Relaxed structures from a DFT study of NO on S's site in free-standing monolayer 1T-HfS2

They can include metastable forms and reference structures, such as a clean host or a free molecule. Learned potentials proposed many of the starting structures, and made any amorphous part.

A slab (Hf36NOS71, net moment 1 μB), relaxed in rev-vdW-DF2:
109
Lattice="21.7761 0 0 -10.888 18.8586 0 0 0 19" pbc="T T F"
S 1.848 0.989 7.47
S 19.879 1.012 7.562
S -0.009 4.279 7.562
S 16.294 1.049 7.725
S 3.686 4.187 7.723
S 18.162 4.187 7.697
S -7.245 16.732 7.705
S 7.237 16.732 7.723
S 10.884 16.766 7.678
S 9.082 1.049 7.793
S 12.691 1.047 7.793
S 5.509 1.113 7.763
S 10.885 4.193 7.801
S 14.512 4.196 7.771
S -1.814 7.349 7.758
S 1.826 7.349 7.763
S 5.448 7.334 7.786
S 9.068 7.332 7.808
S 12.697 7.337 7.803
S 16.332 7.34 7.781
S -3.63 10.482 7.812
S -0.002 10.478 7.811
S 3.633 10.473 7.811
S 7.253 10.47 7.809
S 10.886 10.475 7.804
S 14.52 10.482 7.81
S -5.444 13.629 7.811
S -1.819 13.618 7.82
S 1.811 13.614 7.814
S 5.437 13.606 7.796
S 9.071 13.607 7.769
S 12.704 13.622 7.776
S -3.63 16.76 7.803
S -0.004 16.764 7.812
S 3.615 16.756 7.789
S 7.175 4.146 7.866
Hf 3.601 0.031 9.005
Hf -0.014 0.104 9.034
Hf 1.744 3.072 8.952
Hf 18.142 0.002 9.11
Hf -1.714 3.08 9.062
Hf 7.249 0.009 9.228
Hf 14.515 0.004 9.231
Hf 12.697 3.139 9.244
Hf 16.358 3.142 9.166
Hf 9.035 3.153 9.226
Hf 3.62 6.249 9.179
Hf 7.244 6.245 9.23
Hf 0.002 6.273 9.164
Hf 14.524 6.277 9.23
Hf 18.161 6.254 9.18
Hf -7.266 12.585 9.25
Hf 7.259 12.574 9.246
Hf 10.884 12.578 9.231
Hf 5.442 15.715 9.228
Hf 9.081 15.738 9.16
Hf 12.677 15.75 9.171
Hf 10.882 0.013 9.265
Hf 10.885 6.282 9.257
Hf -1.817 9.423 9.254
Hf 1.823 9.421 9.251
Hf 5.445 9.413 9.27
Hf 9.062 9.419 9.26
Hf 12.7 9.431 9.253
Hf 16.333 9.422 9.257
Hf -3.635 12.575 9.266
Hf -0.001 12.569 9.263
Hf 3.63 12.567 9.259
Hf -5.453 15.732 9.255
Hf -1.814 15.724 9.259
Hf 1.812 15.717 9.255
Hf 5.301 3.072 9.446
O 0.018 2.086 9.717
N 3.39 2.025 10.013
S -9.106 17.937 10.526
S 9.135 17.896 10.546
S 18.247 2.097 10.557
S -1.773 5.131 10.579
S 1.787 5.053 10.556
S 16.365 5.213 10.648
S 10.886 14.72 10.639
S 5.486 17.834 10.636
S -5.544 17.887 10.62
S 7.293 2.06 10.721
S 10.892 2.106 10.694
S 14.56 2.105 10.658
S 9.065 5.234 10.699
S 12.716 5.236 10.691
S 5.401 5.292 10.713
S -3.621 8.335 10.675
S 0.003 8.321 10.668
S 3.614 8.337 10.681
S 7.258 8.371 10.703
S 10.889 8.381 10.704
S 14.521 8.37 10.695
S -5.455 11.526 10.704
S -1.819 11.512 10.71
S 1.815 11.512 10.707
S 5.45 11.525 10.704
S 9.079 11.54 10.693
S 12.694 11.54 10.694
S -7.301 14.714 10.667
S -3.651 14.686 10.705
S -0.002 14.669 10.709
S 3.641 14.674 10.695
S 7.288 14.701 10.657
S -1.827 17.817 10.7
S 1.828 17.818 10.697
S 4.02 2.318 11.53

A slab (Hf36NOS71, charge -1), relaxed in rev-vdW-DF2:
109
Lattice="21.7761 0 0 -10.888 18.8586 0 0 0 19" pbc="T T F"
S -0.046 4.291 7.532
S 1.925 0.889 7.64
S 19.896 0.987 7.597
S 16.297 1.035 7.742
S 3.723 4.198 7.742
S 18.142 4.182 7.671
S -1.837 7.376 7.71
S 1.85 7.365 7.744
S 12.682 1.039 7.825
S 10.866 4.188 7.849
S 14.497 4.194 7.774
S 12.67 7.345 7.826
S 16.304 7.35 7.756
S -3.643 10.497 7.799
S 0.007 10.494 7.798
S 3.649 10.479 7.839
S 14.494 10.501 7.832
S -1.816 13.635 7.841
S 1.822 13.619 7.839
S 5.452 13.607 7.845
S 9.076 13.617 7.85
S 7.255 16.72 7.783
S 3.625 16.75 7.824
S 10.906 16.76 7.791
S 9.043 1.026 7.901
S 5.462 7.328 7.856
S 9.036 7.32 7.88
S 7.255 10.473 7.872
S 10.867 10.489 7.865
S -5.454 13.634 7.853
S 12.697 13.662 7.867
S -3.623 16.797 7.903
S -0.007 16.765 7.863
S 5.446 1.052 8.032
S 7.15 4.131 7.972
S -7.25 16.869 7.952
Hf 1.797 3.053 8.932
Hf 18.154 0.009 9.149
Hf 0.008 0.142 9.108
Hf -1.698 3.099 9.052
Hf -3.616 6.261 9.128
Hf 0.006 6.256 9.101
Hf 16.36 3.148 9.16
Hf 3.588 6.245 9.221
Hf 14.52 6.279 9.225
Hf -5.443 9.429 9.239
Hf -1.82 9.42 9.222
Hf 10.887 0.009 9.32
Hf 14.521 0.007 9.255
Hf 9.018 3.14 9.312
Hf 12.691 3.139 9.267
Hf 7.225 6.238 9.335
Hf 10.875 6.276 9.296
Hf 1.807 9.421 9.254
Hf 5.435 9.408 9.319
Hf 9.059 9.421 9.322
Hf 12.696 9.434 9.285
Hf -7.263 12.594 9.302
Hf -3.638 12.585 9.281
Hf -0.006 12.568 9.277
Hf 3.631 12.567 9.293
Hf 7.262 12.579 9.314
Hf 10.887 12.597 9.311
Hf -1.825 15.713 9.324
Hf 1.812 15.717 9.288
Hf 5.45 15.718 9.276
Hf -9.067 15.781 9.299
Hf -5.469 15.755 9.31
Hf 9.098 15.756 9.257
Hf 7.26 0.001 9.439
Hf 3.614 0.153 9.55
Hf 5.258 3.07 9.558
O -0.009 2.118 9.744
N 3.222 2.252 10.132
S 1.733 5.127 10.545
S -1.788 5.161 10.546
S 18.244 2.124 10.561
S 16.371 5.227 10.628
S -3.625 8.331 10.646
S -0.019 8.325 10.635
S 9.105 17.912 10.617
S 10.928 2.104 10.747
S 14.572 2.114 10.67
S 12.728 5.24 10.711
S 3.588 8.347 10.709
S 10.895 8.378 10.75
S 14.532 8.365 10.697
S -5.445 11.504 10.722
S -1.815 11.494 10.706
S 1.807 11.504 10.723
S 12.701 11.526 10.747
S 0.018 14.648 10.745
S 3.641 14.671 10.734
S 7.274 14.7 10.728
S 10.875 14.707 10.743
S 1.849 17.813 10.735
S 5.482 17.843 10.674
S -9.215 17.925 10.748
S 9.076 5.244 10.772
S 5.351 5.274 10.806
S 7.245 8.378 10.775
S 5.438 11.526 10.755
S 9.075 11.534 10.763
S -3.62 14.635 10.755
S -7.285 14.678 10.76
S -1.759 17.781 10.807
S 7.362 2.092 10.857
S -5.389 17.712 10.856
S 4.175 1.78 11.468
